LaY2Pd (P4/mmm) by r²SCAN => electrons per atom (filled shells, La 5d) 2.5, band centre from the Fermi level (filled shells, La 5d) -0.91 eV, electrons per atom (filled shells, La 4f) 0.1, band centre from the Fermi level (filled shells, La 4f) -0.54 eV, electrons per atom (filled shells, Y 4d) 1.9, band centre from the Fermi level (filled shells, Y 4d) -1.58 eV
Ra3MnSn2O9 (P-3m1, no. 164) by r2SCAN+U shifted to the HSE06 gap => refractive index at 589 nm (across c) 2.66, refractive index at 589 nm (along c) 2.61
Ba3In2Ga3 (P6_3/mmc, no. 194) by r²SCAN => mean Bader basin volume (Ba) 30.9 Å³, mean Bader basin volume (In) 37.4 Å³, mean Bader basin volume (Ga) 25.7 Å³
Ti4ZnPN2 (P-6m2, no. 187) by r²SCAN => mean Bader basin volume (Ti) 9.4 Å³, mean Bader basin volume (Zn) 21.4 Å³, mean Bader basin volume (P) 18.4 Å³, mean Bader basin volume (N) 11.7 Å³